Computed values

r2SCAN+U run on MgTiF5 (C2/c, No. 15) finished: mean Bader basin volume (Mg) = 4.8 Å³, mean Bader basin volume (Ti) = 8.3 Å³, mean Bader basin volume (F) = 15.1 Å³
DFT-r2SCAN run on RhPtBi2 (Pm, No. 6) finished: plasma frequency = 5.42 eV, rms Fermi velocity = 7.25 ×10⁵ m/s, resistivity times mean free path = 12.6 ×10⁻¹⁶ Ω m², lowest plasma frequency = 4.77 eV, highest plasma frequency = 6.27 eV, resistivity times mean free path along best axis = 9.71 ×10⁻¹⁶ Ω m²
DFT-r2SCAN run on Ca2Pd15Ag2 (R-3m, No. 166) finished: volume = 17.1 Å³ per atom
DFT-r2SCAN run on Sc2IrAuC (P4/mmm, No. 123) finished: wavelength (dip in reflectance) = 400 nm, reflectance (dip in reflectance) = 35 %
r2SCAN+rVV10 run on La3IrBiO (P2_1/m, No. 11) finished: unscreened plasma energy of free electrons = 2.15 eV, least unscreened plasma energy over polarisations = 1.36 eV, lowest plasmon = 11.60 eV, sunlight absorbed by an opaque piece = 59 %, daylight through a 10 nm film = 27 %, width of hyperbolic range = 0.00 eV
DFT-r2SCAN run on CaIr4Ge2 (P42/mnm) finished: colour CIELAB (L*) = 78, colour CIELAB (a*) = 0.00, colour CIELAB (b*) = -2, colour CIELAB (C*) = 2
r2SCAN+rVV10 run on RbHg3Br7 (C2/m, No. 12) finished: electron mass (at 14° from [10−1]) = 0.22 m_e, electron mass (along b) = 0.65 m_e, electron mass (at 4° from [101]) = 0.85 m_e
r2SCAN shifted to the HSE06 gap run on NaScSiO4 (Pnma) finished: onset of direct absorption at 1 per μm = 6.56 eV, calculated onset above band gap = 0.20 eV, onset of direct absorption at 10 per μm = 7.11 eV, direct absorption at 589 nm = 0.00 per μm, efficiency of an ideal solar cell 0.5 μm thick by direct absorption = 0.0 %
DFT-r2SCAN run on Ta2Co2RuIrZn2 (P-4m2, No. 115) finished: magnetisation = 0.008 T, spin polarisation at Fermi level = -16 %
DFT-r2SCAN run on LaAu4In2 (I4/mmm, No. 139) finished: mean Bader basin volume (La) = 21.2 Å³, mean Bader basin volume (Au) = 23.0 Å³, mean Bader basin volume (In) = 17.5 Å³
DFT-r2SCAN run on La3NiZn3 (Imm2, No. 44) finished: states at the Fermi level per eV per atom of its element (La 5d) = 1.22, states at the Fermi level per eV per atom of its element (La 4f) = 0.14, states at the Fermi level per eV per atom of its element (Ni 3d) = 0.33, states at the Fermi level per eV per atom of its element (Zn 3d) = 0.012
DFT-r2SCAN run on Ac2O2Te (I4/mmm, No. 139) finished: elastic constant (C11) = 142 GPa, elastic constant (C12) = 34.8 GPa, elastic constant (C13) = 37.1 GPa, elastic constant (C33) = 95.1 GPa, elastic constant (C44) = 21.6 GPa, elastic constant (C66) = 46.1 GPa